Simulation summary

1. reaction Ru(EtCp)* → Ru(cyclo[C(CHCH3)CHCHCHCH])* + H* on Ru(0001): harmonic transition-state theory on optB88-vdW//rev-vdW-DF2 (remark: the same calculation in rev-vdW-DF2 missed its lab check on barriers; an adsorbate's ring lies on the surface, and has nearly left its metal) common logarithm of the rate constant of the back reaction in s⁻¹ per site, at 300 °C and unit coverages 6.8
2. the reaction Ir(MeCp)(chd)* + O* → Ir(cyclo[CH2CHCHCHCHCH])(MeCp)* + OH* on Ir(111), chd: 1,3-cyclohexadiene: harmonic transition-state theory on optB88-vdW//rev-vdW-DF2 (remark: the same calculation in rev-vdW-DF2 missed its lab check on barriers; an adsorbate's ring lies on the surface, and has nearly left its metal) common logarithm of the rate constant of the back reaction in s⁻¹ per site, at 300 °C and unit coverages -15.6